{"compound": "In–N bond cleavage in InCl2(H2O)-NHIn(OH)2(H2O) (a cluster model of InN) by HF together with H3O⁺ in aqueous solution", "system": "route starting with metal binding of the new group, in 1 M pre-associated etchant with 3 extra explicit solvent waters", "method": "r²SCAN-D4/SMD//B3LYP-D4", "remark": "this method missed its lab check; includes the metal's uptake of water; the metal may hold too few waters; forms with a further bridge, which can be much lower, were left out", "reactant-complex free energy at 25 °C, referenced to the free reactants [kJ mol⁻¹]": -99.5, "relative Gibbs energy of TS1 (In-F formation, 25 °C, separated reactants taken as zero) [kJ mol⁻¹]": -85.5, "G(intermediate) − G(separated reactants) at 25 °C (bond intact, new non-aqua ligand on the metal) [kJ mol⁻¹]": -103.5, "ΔG(separated reactants → TS2) for In–N bond cleavage with transfer of hydrogen at 25 °C [kJ mol⁻¹]": -42.5}
{"compound": "acid-promoted Si-O bond cleavage of Si(C6H5)(OH)2-OSiH3 by H3O⁺ in aqueous solution, a cluster model for low-k dielectrics and silane monolayers", "system": "with 3 extra explicit water molecules and 1 M etchant, via an associative route", "method": "r²SCAN-D4/SMD//B3LYP-D4", "remark": "this method missed its lab check; probably too high, as the hydronium must stay beside the bond", "reactant-complex free energy at 25 °C, referenced to the free reactants [kJ mol⁻¹]": 23.8, "free energy of TS1 (Si–O formation with H transfer) relative to the isolated reactants at 25 °C [kJ mol⁻¹]": 77.0, "Gibbs energy of the addition intermediate at 25 °C measured from the isolated reactants [kJ mol⁻¹]": 76.5, "ΔG(separated reactants → TS2) for Si–O bond cleavage with transfer of hydrogen at 25 °C [kJ mol⁻¹]": 74.0, "relative Gibbs energy of the post-reaction complex (25 °C, separated reactants as zero) [kJ mol⁻¹]": 43.8}
{"compound": "F⁻-induced Si–O bond scission in Si(CH3)(OH)2–OSiH3 (low-k SiCOH cluster model) in aqueous solution", "system": "with 2 extra explicit water molecules and 1 M etchant, via an associative route", "method": "DLPNO-CCSD(T)/CBS//B3LYP-D4 plus ωB97M-V/SMD solvation", "remark": "this method missed its lab check", "reactant-complex free energy at 25 °C, referenced to the free reactants [kJ mol⁻¹]": 6.1, "relative Gibbs energy of TS1 (Si-F formation, 25 °C, separated reactants taken as zero) [kJ mol⁻¹]": 43.2, "Gibbs energy of the addition intermediate at 25 °C measured from the isolated reactants [kJ mol⁻¹]": 25.1, "ΔG of TS2 vs. separated reactants (Si–O cleavage, 25 °C) [kJ mol⁻¹]": 48.5, "relative Gibbs energy of the post-reaction complex (25 °C, separated reactants as zero) [kJ mol⁻¹]": 16.4}
{"compound": "cleavage of the Si–O bond in Si(CH3)(OH)2-OSiH3, a molecular model of low-k organosilicate glass, by aqueous H3PO4", "system": "no added explicit waters, c(etchant) = 1 mol dm⁻³, adduct-free direct pathway", "method": "r²SCAN-D4/SMD//B3LYP-D4", "remark": "this method missed its lab check", "reactant-complex free energy at 25 °C, referenced to the free reactants [kJ mol⁻¹]": 4.5, "Gibbs energy of the transition state relative to the separated reactants (Si-O forming, Si-O breaking and H transfer, 25 °C) [kJ mol⁻¹]": 97.7, "relative Gibbs energy of the post-reaction complex (25 °C, separated reactants as zero) [kJ mol⁻¹]": 13.8}
{"compound": "aqueous cleavage of the Si-O bond of Si-OH at a corner of the cube Si8O12, whose other corners bear H (a cluster model of SiO2) by F⁻", "system": "with 3 extra explicit water molecules and 1 M etchant, via an associative route", "method": "PBE0-D3(BJ)/SMD//B3LYP-D4", "remark": "this method missed its lab check", "reactant-complex free energy at 25 °C, referenced to the free reactants [kJ mol⁻¹]": 16.1, "relative Gibbs energy of TS1 (Si-F formation, 25 °C, separated reactants taken as zero) [kJ mol⁻¹]": 52.3, "Gibbs energy of the addition intermediate at 25 °C measured from the isolated reactants [kJ mol⁻¹]": 32.3, "ΔG of TS2 vs. separated reactants (Si–O cleavage, 25 °C) [kJ mol⁻¹]": 112.4, "relative Gibbs energy of the post-reaction complex (25 °C, separated reactants as zero) [kJ mol⁻¹]": 92.4}
{"compound": "the aqueous cleavage of the Si-C bond of SiF3-CH2Si(OH)3 (a cluster model of SiC or SiCO) by HF2⁻", "system": "3 further explicit waters, etchant at 1 mol/L, associative path", "method": "r²SCAN-D4/SMD//B3LYP-D4", "remark": "this method missed its lab check", "reactant-complex free energy at 25 °C, referenced to the free reactants [kJ mol⁻¹]": -0.3, "free energy of TS1 (Si–F formation with H transfer) relative to the isolated reactants at 25 °C [kJ mol⁻¹]": 8.6, "ΔG(INT1, adduct) at 25 °C relative to separated reactants [kJ mol⁻¹]": -16.8, "Gibbs free energy ΔG at 25 °C of the second transition state, in which the Si–F bond forms and hydrogen is transferred, referenced to infinitely separated reactants [kJ mol⁻¹]": 19.4, "free energy of intermediate 2 (an adduct) with respect to the isolated reactants at 25 °C [kJ mol⁻¹]": 3.0, "Gibbs energy of the third transition state relative to the separated reactants (Si-C breaks and 3 H transfers, 25 °C) [kJ/mol]": 76.0}
{"compound": "the aqueous cleavage of the Si-N bond of Si(SiH3)2(NH2)-NHSiH3 (a cluster model of silicon-rich nitride) by H3PO4", "system": "3 further explicit waters, etchant at 1 mol/L, associative path", "method": "r²SCAN-D4/SMD//B3LYP-D4", "remark": "this method missed its lab check", "reactant-complex free energy at 25 °C, referenced to the free reactants [kJ mol⁻¹]": -5.9, "ΔG(INT1, adduct) at 25 °C relative to separated reactants [kJ mol⁻¹]": -17.8, "ΔG of TS2 vs. separated reactants (H transfer, 25 °C) [kJ mol⁻¹]": -10.0, "free energy of intermediate 2 (an adduct) with respect to the isolated reactants at 25 °C [kJ mol⁻¹]": -28.6, "relative Gibbs energy of the post-reaction complex (25 °C, separated reactants as zero) [kJ mol⁻¹]": -26.6}
{"compound": "rupture of the Ga–N bond of Ga(OH)2(H2O)-NHGa(OH)2(H2O) (a molecular model of GaN) on attack by acetic acid in water", "system": "3 additional explicit water molecules, 1 M etchant, pathway in which the metal first binds the incoming group", "method": "PBE0-D3(BJ)/SMD//B3LYP-D4", "remark": "this method missed its lab check; includes the metal's uptake of water; the metal may hold too few waters; forms with a further bridge, which can be much lower, were left out", "reactant-complex free energy at 25 °C, referenced to the free reactants [kJ mol⁻¹]": -9.8, "G(intermediate) − G(separated reactants) at 25 °C (bond intact, new non-aqua ligand on the metal) [kJ mol⁻¹]": -21.9}